r2SCAN+rVV10 gives tetrakis(dimethylamido)hafnium adsorbed on a full inhibitor layer of N,N-dimethylaniline (bound by PhNMe2 → C8H10N* + ½ H2; 1.9 per nm²) on clean (0001) facet of Ru (surface cell area 1.57 nm²) a closest H···H contact between the adsorbed molecule and the inhibitor layer of 2.11 angstrom, a height of the precursor Hf atom above the topmost heavy atom of the undisturbed layer of 3.0 angstrom and a total Bader charge of the adsorbed molecule of 0.00 e.